First-principles data

When a neutral Fe vacancy in Fe2Ni7 (P-31m) (27-atom cell, Ni-rich) is calculated with r2SCAN meta-GGA, the E_form is 1.27 eV.
We ran r2SCAN meta-GGA on Sn3In5 (No. 123) and found that its formation enthalpy is 0.09 eV atom⁻¹.